crystal; symmetry; system; theory; remark; result
Sn2Pb2P2BrCl; P2/m; -; PET-OMAD-S (machine-learned potential); -; "shear modulus (Hill average) 17.16 GPa; Young's modulus (Hill average) 45.44 GPa; highest zone-centre vibration of the computed cell 231.7 cm⁻¹; energy of mixing from SnPbPBr and SnPbPCl in the P2/m structure -0.665 meV/atom; Poisson's ratio (Hill average) 0.324; longitudinal speed of sound in a polycrystal 3.202 km/s"
monoclinic ordered Sn0.5Si0.5O2; P2_1; (001) slab, 9.4 Å thick; DFT (PBE); -; "mean distance to the nearest neighbour 1.702 Å; distance between the film's outermost nuclei 7.139 Å; shortest distance between two atoms 1.613 Å"
orthorhombic lithium bisulfide; Pmc2_1; neutral S vacancy (VS) (site 2 of 2), 24-atom cell, μi = μi(pure element); DFT (r2SCAN); -; formation energy 2.51 eV
rhombohedral ordered Mg0.2Cd0.8Se; R3m; -; PBEsol+D3; -; hole mass (harmonic mean over directions) 0.219 m_e
Pb7S5Te2; P-1; neutral Pb-on-S antisite (site 3 of 3), 28-atom cell; DFT (PBEsol); -; theoretical gap between filled and empty levels 0.000 eV
tetragonal zinc tin antimonide; P-4m2; (001) slab, 9.4 Å thick; PBE+D3(BJ); doubtful: it includes the strain energy of another functional's geometry; surface energy 0.45 J/m²
3C-aluminium nitride; -; Ge on the Al site (GeAl), 1/27 substitution; PBE+D3; doubtful: it includes the strain energy of another functional's geometry; substitution energy 4.13 eV
tetragonal Ba3CaF4Cl4; I4mm; neutral Cl vacancy (VCl) (13-fold site), 24-atom cell, μi = μi(pure element); PET-OMat-S (machine-learned potential); -; formation energy 4.51 eV